DFT results

Cu(hfac)2 adsorbed on Al/Cu-terminated θ-CuAl2(101) (hfac: hexafluoroacetylacetonate) was studied in detailed balance with unit sticking on r2SCAN+rVV10//rev-vdW-DF2 (remark: the same calculation in rev-vdW-DF2 missed its lab check on binding energies; a bond is so stretched that an adsorbate may be little more than its pieces; some starts fell apart, so it may be short-lived), where its common logarithm of the desorption rate coefficient k_des in s⁻¹ at 200 °C equals -25.1, its common logarithm of the desorption rate coefficient k_des in s⁻¹ at 300 °C equals -17.6 and its common logarithm of the desorption rate coefficient k_des in s⁻¹ at 400 °C equals -12.3.